Within LDA on rescaled PBEsol geometries, the step edge parallel to [010] between (100) terraces of wolfram in #229 (obtained from the unreconstructed stepped (501) surface with single-layer steps and 7.9 Å terraces) (remark: the same calculation in r2SCAN+rVV10 missed its lab check; the unreconstructed terrace may be unstable against steps) is found to have a step formation energy per period of -55 meV and a step formation energy per length of -17.5 meV/Å.